[LDA] Hf₂Ti₂CN₃ in Pmmm: volume = 10.4 Å³/atom
[r²SCAN] TaIr₂Ga in I4/mmm: volume = 15.0 Å³/atom